{"formula": "NH4NiGa2(PO4)3·2H2O", "sg": "C2/c", "xc": "r²SCAN+U", "avg. Bader vol. (N) [Å^3]": 15.5, "avg. Bader vol. (H) [Å^3]": 2.4, "avg. Bader vol. (Ni) [Å^3]": 9.2, "avg. Bader vol. (Ga) [Å^3]": 7.7, "avg. Bader vol. (P) [Å^3]": 2.8, "avg. Bader vol. (O) [Å^3]": 15.5}